Calculated properties

Calculations on a neutral Se vacancy (next to 3 Cr and 1 Zn) in Zn2Cr3GaSe8 [R-3m] (28-atom cell) with r2SCAN+rVV10 (remark: not the ground state; doubtful: the moment doesn't fit the electron count, so bands are partly filled on this k-mesh) yield a total spin moment per cell of 19.78 μB and a maximum atom-resolved spin moment of 3.389 μB.

Calculations on the (1 1 0) PtAuAgZn surface [P4mm] (6.1 Å thin film) with PBEsol yield an electronic density of states near the Fermi level (within about 0.2 eV) of 0.441 states/eV per atom.

Calculations on the (1 1 0) Hf₅MnRh₄ surface [P4/mmm] (6.8 Å thin film) with r2SCAN (remark: doubtful) yield an electronic density of states near the Fermi level (within about 0.2 eV) of 0.556 states/eV per atom and an electron spin polarization in an energy window around E_F of -16.58 %.

With r2SCAN-L, we obtain for Mg₃Hf₂TiPd₆ [Cmmm] a cell volume per atom of 17 Å^3/atom.

With vdW-DF-cx, we obtain for Au_Ni in CoNi₂Al₄ [R3̄m] (sublattice concentration 1/8) (remark: doubtful: it includes the strain energy of another functional's geometry) a substitution energy of 0.9 eV.

Calculations on a sheet of Th2S2SeH2 with PBEsol yield an electron affinity χ of 4.6 eV.

Calculations on an isolated sheet of Ge₂AlTaO₆ [R3] (1L) with vdW-DF-C09 yield an electron affinity χ of 3.1 eV.

Calculations on TiTaWRu [P4mm] with PET-MAD-S 1.6 (machine-learned potential) (remark: without LO-TO splitting) yield an ω_max(Γ) of 291 cm-1.

With HSE06+D3(BJ), we obtain for Sb substituting for Se (site 2 of 3) in InGa3TeSe3 [P3m1] (1 in 12) (remark: doubtful) a total spin moment per cell of 0.500 μB and a maximum atom-resolved spin moment of 0.171 μB.

With PET-OMAD-S (machine-learned potential), we obtain for Al substituting for Si in V5RuSi2 [P-4m2] (1 in 8) a substitution energy of 1.3 eV.

With r2SCAN, we obtain for the (10-10) surface of TaPd3 [P63/mmc] (14.2 Å film) a surface formation energy of 1.8 J/m2.

Calculations on PbFe2SnO6 [Pmn21] with SevenNet-l3i5 (machine-learned potential) (remark: not the ground state; without LO-TO splitting) yield an ω_max(Γ) of 621 cm-1.

With HSE06, we obtain for As_O (4-fold site) in dicalcium stannate [Pbam] (sublattice concentration 1/16) a substitution energy of 6.4 eV.

With MACE-MPA-0 (machine-learned potential), we obtain for MgTaRh2 [P4/mmm] (remark: without LO-TO splitting) an ω_max(Γ) of 239 cm-1.

With HSE06, we obtain for Al_Au (q = 0) (12-fold site) in Au₇Al₃ [P6₃mc] (40-atom supercell) an electronic density of states near the Fermi level (within about 0.4 eV) of 0.252 states/eV per atom.

Calculations on YbMgSn [P6̄2m] with MS2 (remark: doubtful: it includes the strain energy of another functional's geometry) yield an enthalpy of formation of -0.6 eV atom⁻¹.

Calculations on the (1 1 0) L21 TaCo₂Al surface (6.2 Å thin film) with HSE06 (remark: doubtful) yield a work function φ of 4.6 eV.

With HSE06, we obtain for Cs_Rb in RbTbS₂ [R3̄m] (sublattice concentration 1/7) a total spin moment per cell of 42 μB and a maximum atom-resolved spin moment of 5.899 μB.

Calculations on the (1 1 0) Ti₂MoAu surface [Fm3̄m] (11.1 Å thin film) with r2SCAN yield a work function φ of 4.5 eV.

Calculations on the (0 0 1) PbTe₂ surface [Pa3̄] (11.4 Å thin film) with PET-OMat-S (machine-learned potential) yield a surface formation energy of 0.2 J/m2.

Calculations on the (1 0 0) Pb₃Sn₂SeTe₄ surface [I4/mmm] (8.9 Å thin film) with r2SCAN yield a surface formation energy of 0.2 J/m2.

Calculations on Co_Pt in La₂PtAuZn₄ [Amm2] (sublattice concentration 1/4) with r2SCAN yield an electronic density of states near the Fermi level (within about 0.4 eV) of 0.516 states/eV per atom.

With r2SCAN+D3(BJ), we obtain for a sheet of HfZrSnSe6 [R3] (1 layer) an electron affinity χ of 5.7 eV.

With HISS, we obtain for the (1 0 0) Y₂Pd₂In surface [P4/mbm] (7.7 Å thin film) (remark: doubtful: it includes the strain energy of another functional's geometry) a surface formation energy of 1.4 J/m2.

Calculations on Sn_Ga in Ir₃Ga₂Al [P4/mmm] (sublattice concentration 1/8) with r2SCAN+SOC yield a substitution energy of 1.4 eV.

Calculations on a (100) surface slab of HfZrTa₂Si₂ (t ≈ 8 Å, outermost Ta atoms replaced with Mo) with r2SCAN yield an electronic density of states near the Fermi level (within about 0.2 eV) of 0.644 states/eV per atom, an electron spin polarization in an energy window around E_F of -0.54 % and a maximum atom-resolved spin moment of 0.276 μB.

With SevenNet-0 (machine-learned potential), we obtain for Se_Cl (4-fold site) in RbLiCl₂ [Cmcm] (sublattice concentration 1/24) a substitution energy of 2.7 eV.

Calculations on the (001) surface of Ca3Co4Ga2 [C2/m] (7.7 Å film) with r2SCAN (remark: doubtful) yield an electronic density of states near the Fermi level (within about 0.2 eV) of 0.584 states/eV per atom and an electron spin polarization in an energy window around E_F of -38.78 %.

Calculations on MnFe₂Ga [Immm] with r2SCAN yield an enthalpy of formation of -0.1 eV atom⁻¹.

With mTASK, we obtain for the (010) surface of MgNi2As [Cmcm] (9.6 Å film) an electronic density of states near the Fermi level (within about 0.2 eV) of 0.312 states/eV per atom.

Calculations on a (001) surface slab of NdTeCl (t ≈ 8 Å, outermost Te atoms replaced with S) with HSE06 yield an electron affinity χ of 4.5 eV.

Calculations on Mg substituting for V in VSe [Cmcm] (1 in 16) with HSE06 yield a theoretical widest band gap in the vicinity of the Fermi level of 2.499 eV, a theoretical energy separation between the highest filled and lowest empty states of 2.499 eV, a total spin moment per cell of 3 μB and a maximum atom-resolved spin moment of 2.627 μB.